First-principles data

Crystal	Symmetry	Method	Remark	Magnetic moment [μB/atom]
cubic YMgNi₄	F-43m	r2SCAN	the magnetic order is undecided	0.08